According to r2SCAN on r2SCAN+rVV10 geometries, a C atom (in C5H14NOSn; bonded to H, 2 C and Sn) of the adsorbed product of the step O-Sn(iPr)(NMe2)2* + H2O → O-Sn(iPr)(NMe2)(OH)* + HNMe2 (earlier: Sn(iPr)(NMe2)3 binds at O-H and loses NMe2 as HNMe2) on amorphous InGaZnO4 with 6.9 OH per nm² (coverage 0.86 per nm²) (remark: one small patch, and a learned potential made the glass; the surface is metastable, as it has a lower form; the product may have lower forms) has a Q_Bader of C (ground state) of -0.27 e, a Q_Bader of C (final state, incl. core-hole charge) of -1.14 e and a gain in QTAIM electron population of the adsorbate due to the core hole (exaggerates the charge transfer) of 0.22.
According to DFT-r2SCAN, As on Si's site next to S on C's site in 4H-SiC (space group P63mc) (4H polytype, charge +1, on the Si site with 4 C at 1.89 to 1.90 Å and the C site with 4 Si at 1.88 to 1.90 Å) has a C Bader charge averaged over 3 atoms located 2.3 Å from the center of the defect of -2.28 e, a Si Bader charge averaged over 3 atoms located 2.9 Å from the center of the defect of 2.73 e, a C Bader charge averaged over 4 atoms located 3.4 Å from the center of the defect of -2.73 e, a Si Bader charge averaged over 3 atoms located 3.6 Å from the center of the defect of 2.73 e and a C Bader charge averaged over 3 atoms located 4.1 Å from the center of the defect of -2.73 e.
At the r2SCAN on r2SCAN+rVV10 geometries level, a C atom (in a molecule with no bond to the surface; bonded to 3 H and N; one of 6 alike) of intact adsorbed HfCp(NMe2)3 on α-cristobalite SiO2(101) slab terminated by 2.4 Me3SiO and 2.4 OH groups per nm² of surface (surface concentration Γ = 0.61 nm⁻²) (remark: one of several forms of this termination) shows a Q_Bader of C (ground state) of 0.41 e, a Q_Bader of C (final state, incl. core-hole charge) of -0.73 e, a gain in QTAIM electron population of the adsorbate due to the core hole (exaggerates the charge transfer) of 0.04 and a spread of initial-state C 1s binding-energy shifts over like sites (maximum minus minimum) of 0.23 eV.
At the r2SCAN on r2SCAN+rVV10 geometries level, a C atom (in C2H4O2; bonded to 3 H and C) of reacted acetic acid (inserted into a surface Si-Si bond) on bare Si(111), with adatoms and rest atoms (2×2) (coverage 0.65 per nm²) (remark: the real surface's full reconstruction is left out; other products may be lower) shows a Q_Bader of C (ground state) of -0.01 e, a Q_Bader of C (final state, incl. core-hole charge) of -1.13 e and a gain in QTAIM electron population of the adsorbate due to the core hole (exaggerates the charge transfer) of 0.28.
According to r2SCAN on r2SCAN+rVV10 geometries, a C atom (in C5H7O2; bonded to 3 H and C; one of 2 alike) of reacted acetylacetone (enol) (split into C5H7O2 (on Zn) and H (on O)) on hydroxylated wurtzite ZnO(10-10) bearing terminal OH, bridging OH and H2O at 3.0, 3.0 and 3.0 per nm² respectively (surface concentration Γ = 0.75 nm⁻²) (remark: other products may be lower) has a Q_Bader of C (ground state) of 0.01 e, a Q_Bader of C (final state, incl. core-hole charge) of -1.15 e, a gain in QTAIM electron population of the adsorbate due to the core hole (exaggerates the charge transfer) of 0.11 and a spread of initial-state C 1s binding-energy shifts over like sites (maximum minus minimum) of 0.12 eV.
According to r2SCAN on r2SCAN+rVV10 geometries, a C atom (in C6H18N3Sn; bonded to 3 H and N; one of 6 alike) of the adsorbed product of the step O-H* + Sn(NMe2)4 → O-Sn(NMe2)3* + HNMe2 on OH/H-terminated Ge(100)-(2×1) (one of each per dimer, all OH on the same side of the dimer row) (surface concentration Γ = 0.78 nm⁻²) (remark: the product may have lower forms) has a Q_Bader of C (ground state) of 0.36 e, a Q_Bader of C (final state, incl. core-hole charge) of -0.74 e, a gain in QTAIM electron population of the adsorbate due to the core hole (exaggerates the charge transfer) of 0.10 and a spread of initial-state C 1s binding-energy shifts over like sites (maximum minus minimum) of 0.53 eV.
According to r2SCAN on r2SCAN+rVV10 geometries, a C atom (bonded to 3 H and C) of intact adsorbed BuSH on pristine NiSi(010) in the Pnma setting with b as the smallest lattice parameter (surface concentration Γ = 0.89 nm⁻²) (remark: the thin slab distorts; the surface is metastable, as it has a lower form; at best metastable, as a reacted form is lower; the hole is probably overscreened in this small cell) has a Q_Bader of C (final state, incl. core-hole charge) of -1.11 e and a gain in QTAIM electron population of the adsorbate due to the core hole (exaggerates the charge transfer) of 0.30.
According to r2SCAN on r2SCAN+rVV10 geometries, a C atom (bonded to 3 H and Si; one of 6 alike) of intact adsorbed SiMe3(NHSiMe3) on amorphous HfO2 surface with F at an areal density of 6.7 atoms/nm² (surface concentration Γ = 0.84 nm⁻²) (remark: one small patch, and a learned potential made the glass; the surface is metastable, as it has a lower form) has a Q_Bader of C (ground state) of -0.71 e, a Q_Bader of C (final state, incl. core-hole charge) of -1.38 e, a gain in QTAIM electron population of the adsorbate due to the core hole (exaggerates the charge transfer) of 0.08 and a spread of initial-state C 1s binding-energy shifts over like sites (maximum minus minimum) of 0.70 eV.
According to r2SCAN on r2SCAN+rVV10 geometries, a C atom (in C11H19O2Ti; bonded to 3 C and Ti; one of 5 alike) of the adsorbed product of the step O-Ti(C5Me5)(OMe)2* + H2O → O-Ti(C5Me5)(OH)(OMe)* + MeOH (earlier: Ti(C5Me5)(OMe)3 binds at O-H and loses OMe as MeOH) on anatase TiO2(001) hydroxylated to 4.7 terminal OH groups/nm² (surface concentration Γ = 0.78 nm⁻²) (remark: the real surface's full reconstruction is left out; the product may have lower forms) has a Q_Bader of C (ground state) of -0.11 e, a Q_Bader of C (final state, incl. core-hole charge) of -1.26 e, a gain in QTAIM electron population of the adsorbate due to the core hole (exaggerates the charge transfer) of 0.19 and a spread of initial-state C 1s binding-energy shifts over like sites (maximum minus minimum) of 0.15 eV.
According to r2SCAN on r2SCAN+rVV10 geometries, a C atom (in CO; bonded to O, and to 4 W of the surface) of the adsorbed product of the step W(CO)5* → W(CO)4* + CO* (earlier: W(CO)6 dissociates at its bond to CO) on pristine W(110) (surface concentration Γ = 0.88 nm⁻²) (remark: the product may have lower forms) has a Q_Bader of C (ground state) of 0.09 e, a Q_Bader of C (final state, incl. core-hole charge) of -0.53 e and a gain in QTAIM electron population of the adsorbate due to the core hole (exaggerates the charge transfer) of 1.10.
At the r2SCAN on r2SCAN+rVV10 geometries level, a C atom (in C9H24HfN3; bonded to 3 H and N; C-N 1.47 Å) of reacted Hf(NEtMe)4 (split into C9H24HfN3 (on Al and N) and C3H8N (on Al)) on bare, unpassivated (10-10) AlN (surface concentration Γ = 0.59 nm⁻²) (remark: other products may be lower) shows a Q_Bader of C (ground state) of 0.32 e, a Q_Bader of C (final state, incl. core-hole charge) of -0.78 e and a gain in QTAIM electron population of the adsorbate due to the core hole (exaggerates the charge transfer) of 0.17.
According to r2SCAN on r2SCAN+rVV10 geometries, a C atom (bonded to 3 H and Ga; C-Ga 1.98 Å) of intact adsorbed GaMe3 on hydroxylated monoclinic ZrO2(-111), with 4.5 bridging OH per nm² (coverage 0.75 per nm²) (remark: a bond of the surface opens) has a Q_Bader of C (ground state) of -0.45 e, a Q_Bader of C (final state, incl. core-hole charge) of -1.20 e and a gain in QTAIM electron population of the adsorbate due to the core hole (exaggerates the charge transfer) of 0.10.